## Si vacancy near the interface of nitrided SiO2 on 4H-SiC(11-20), 2.2 Å deep in the 4H-SiC, measured from interface 1
TASK results
remark: one site in one model; shallow levels aren't counted; a nearby site is lower; a lower state of another sort isn't counted; the defect moves or rebonds away from this site; includes a wider rearrangement of the stack; a broken-symmetry spin state
thermodynamically stable charge state with EF at the 4H-SiC valence band maximum: 2 e
stable charge state for EF at the 4H-SiC conduction band minimum: -3 e